DFT results

At the r2SCAN with HSE06 band edges level, Mg on α-Ga2O3(0001) (remark: this method failed its lab check) shows an Ec − EF at the interface of -0.51 eV and an EF − Ev at the interface of 5.14 eV. According to r2SCAN with HSE06 band edges, a BaCr gate electrode on amorphous alumina (remark: a learned potential made the glass; doubtful) has an EF − Ev at the interface of 5.006 eV.